First-principles data

Crystal; Symmetry; Method; Remark; Total-energy difference E − E(ordered P-4m2) [meV per atom]
AlAs2Ga; F-43m, cubic; HSE03; doubtful: it includes the strain energy of another functional's geometry; -0.487